DFT results

## O8 Rh3 Zn3 (R-3m)
DFT (r2SCAN) results
average Bader volume of Zn: 10.1 Å^3
average Bader volume of Rh: 11.3 Å^3
average Bader volume of O: 11.1 Å^3

## Ir4 Nb5 Pt1 (P4/mmm)
DFT (r2SCAN) results
average Bader volume of Nb: 12.8 Å^3
average Bader volume of Ir: 18.9 Å^3
average Bader volume of Pt: 19.6 Å^3